Calculated properties

| Crystal | Space group | Theory | Result |
|---|---|---|---|
| PuSeS | P21/c | DFT (r2SCAN) | volume 22.5 A^3/atom |
| cesium gold fluoride (Cs2AuF4) | P4/mmm | DFT (r2SCAN) | calculated minimum vertical gap between the valence and conduction bands 1.44 eV; calculated E_gap with SO coupling 1.34 eV |